Calculated properties

crystal & system & functional & density of states within about 0.2 eV of the Fermi level [states/eV per atom] \\
\hline
AlCu & (001) film, about 13 Å thick (on the ordered crystal's own axes), with Au for the outermost Cu & r2SCAN & 0.275 \\